Calculated properties

With r2SCAN meta-GGA, we obtain for Ti-doped 4H-SiC (P6₃mc, 3.0×10²¹ cm⁻³, 6.25% of Si sites substituted) (periodic array of neutral dopants, site beside 4 C (quasi-cubic), at the undoped r2SCAN lattice, site symmetry 3m, no spin-orbit coupling) (remark: not checked against measurements; another form is close in energy, and other methods may prefer it) a center of the conduction-band Ti d level relative to the valence band edge of 3.47 eV, a Ti d-band minimum in the conduction band (relative to EV) of 2.62 eV, a top of the Ti d states in the conduction band, measured from the valence band maximum of 5.44 eV, a filling fraction of the Ti d band within the conduction band of 0.0 % and a dopant (Ti) contribution to the Ti d level within the conduction band (CB) of 62 %.